{"compound": "monoclinic AlSBr", "space_group": "No. 11", "method": "RPA@r2SCAN", "energy of formation [eV per atom]": -1.4}
{"compound": "Cs2ScI5", "space_group": "P4/mmm", "method": "MS0", "remark": "doubtful", "hole mass (harmonic mean over directions) [m_e]": 1.002}